Computed values

| compound | space group | case | theory | result | measured |
|---|---|---|---|---|---|
| ZnGeN2 | P-6m2, No. 187 | - | r2SCAN+D3(BJ) | density of states within about 0.2 eV of the Fermi level 0.336 states/eV per atom; mean Fermi velocity 3.513 10⁵ m/s | - |
| TaWS3Se | P3m1 | - | LAK | density of states within about 0.2 eV of the Fermi level 0.383 states/eV per atom | - |
| RhCo3 | Cmmm, No. 65 | [001], [010] shear strain component = +1.5% | DFT-PBE | density of states within about 0.2 eV of the Fermi level 1.313 states/eV per atom; spin polarisation near the Fermi level -50.54 %; largest spin moment on one atom 1.798 μB; energy relative to the unstrained cell 1.176 meV/atom; shear stress 2.135 GPa | - |
| Ag2CuSn | Pm | - | r2SCAN+D3(BJ) | density of states within about 0.2 eV of the Fermi level 0.250 states/eV per atom | - |
| Ge-II | - | - | DFT-PBE | density of states within about 0.2 eV of the Fermi level 0.412 states/eV per atom; mean Fermi velocity 13.28 10⁵ m/s; shear modulus (Hill average) 35.61 GPa; Young's modulus (Hill average) 91.24 GPa; energy relative to the P43212 structure 79.61 meV/atom; Poisson's ratio (Hill average) 0.281 | Ge (Fd-3m): shear modulus = 55.7 GPa (isotropic average), Young's modulus = 130 GPa; Ge (diamond, Fd-3m): Poisson's ratio = 0.26 (300 K) |
| LuInN2 | P4/mmm | - | PBEsol+D3(BJ) | density of states within about 0.2 eV of the Fermi level 0.018 states/eV per atom | - |
| 1T-NbSe2 | P-3m1 | - | DFT (LDA) | density of states within about 0.2 eV of the Fermi level 0.554 states/eV per atom; mean Fermi velocity 5.091 10⁵ m/s | - |
| Ba2FeNbO6 | P4/mmm, No. 123 | (110) plane strained biaxially by +1.6%, remaining dimensions unchanged | DFT-PBEsol | density of states within about 0.2 eV of the Fermi level 0.249 states/eV per atom; spin polarisation near the Fermi level -46.77 %; largest spin moment on one atom 3.470 μB; energy relative to the unstrained cell 5.632 meV/atom; mean in-plane stress, positive in tension 4.591 GPa | - |